Q: What does rev-vdW-DF2 give for MoBr4(ads) → MoBr3(ads) + Br(ads) on Mo(110) at a C2H5 precoverage of 3.6 nm⁻² (slab area 1.12 × 10⁻¹⁴ cm² per cell) (remark: this method missed its lab check on clean surfaces' barriers; an adsorbed state may be short-lived; the saddle has no imaginary mode on a rigid slab; an earlier saddle may be higher; further bonds break past the saddle)?
A: The E_a from the adsorbed reactant is 0.28 eV.